First-principles data

| compound | symmetry | functional | result | measured |
|---|---|---|---|---|
| SnPbCa2Po3Te | Pmmm | r2SCAN+rVV10 | density 7.02 g/cc; formation energy with respect to competing phases 39 meV per atom; atomisation energy per atom 3.57 eV per atom | - |
| RuCu5O4 | P4/mmm | DFT-r2SCAN | cell volume per atom 11.9 Å³ per atom | - |
| Bi2O3 | Ama2 | G0W0 with spin-orbit coupling | calculated band gap E_g 4.12 eV | Bi2O3 (phase not stated): band gap 2.8 eV (n-type electrode) |
| MoCu2Te5 | P2 | r2SCAN+rVV10 | E_f -0.08 eV per atom | - |